Q: What does derived from the study of a defect (r²SCAN+rVV10, against HSE06's band edges) give for Ca at the K position in Au4KCs4Br (#123)?
A: The formation energy of the ionized donor at the CBM is 0.38 eV.